First-principles data

The band of the rock of CH3 bonded to N (mixed with the rock of CH3 bonded to C; the lower in wavenumber of 2 such; 5 modes per cell) at the reacting site after the step Si-H* + Hf(NEtMe)4 → Si-Hf(NEtMe)3* + HNEtMe on H/Si(100)-(2×1) at 1 ML coverage (one H on each dimerized Si) (1.2 nm² cell) was studied in r²SCAN+rVV10 (remark: the product may have lower forms), where its proportion of the band due to the named motion equals 55 %.
Within harmonic transition-state theory on RPBE//rev-vdW-DF2, the elementary step CH<sub>2</sub>N* → CH<sub>2</sub>* + N* on the Ni-terminated (100) surface of δ-Ni<sub>2</sub>Si (axes b < a < c) is found to have a lg(k<sub>fwd</sub>/s⁻¹) at 200 °C of -3.6, a lg(k<sub>fwd</sub>/s⁻¹) at 300 °C of -0.9, a lg(k<sub>fwd</sub>/s⁻¹) at 400 °C of 1.1 and a 300 °C reverse rate constant per site at unit coverages, log10(k/s⁻¹) of 5.5.
Within RPBE on rescaled rev-vdW-DF2 geometries, C in place of one N atom 2.4 Å below the N-terminated ε-TaN(10-11) surface (remark: the same calculation in rev-vdW-DF2 missed its lab check on pure metals; reference state: run without spin, though it may be magnetic) is found to have a segregation energy E<sub>seg</sub> with respect to the same type of site at a depth of 4.8 Å (negative if this site is favoured) of -0.11 eV.
the hydrolytic ring opening of the silicon nitride model cluster Si(OH)<sub>2</sub>NH(SiH<sub>2</sub>NH)<sub>2</sub> at the Si–N bond of Si(OH)<sub>2</sub>-NH with H<sub>3</sub>PO<sub>4</sub> assistance in aqueous solution (3 further explicit waters, etchant at 1 mol/L, an alternative to the lowest path found, associative path) was studied in LC-ωPBE-D3(BJ)/SMD//B3LYP-D4 (remark: this method missed its lab check; ωB97M-V's Si-N barriers are far below those from measured etch rates), where its free energy of activation ΔG<sub>act</sub> (25 °C, max. rise from reactants or any prior minimum) equals 47.8 kJ mol⁻¹.